{"formula": "SrCaSi4", "sg": "P-3m1", "case": "(11-20) surface, 5.9 Å film", "xc": "HSEsol", "remark": "doubtful: this k-mesh is coarse for a metal", "work function Φ [eV]": 3.87}
{"formula": "orthorhombic SrBiAs", "sg": "Cmcm", "case": "(001) facet, 6.5 Å film", "xc": "r²SCAN", "work function Φ [eV]": 3.77}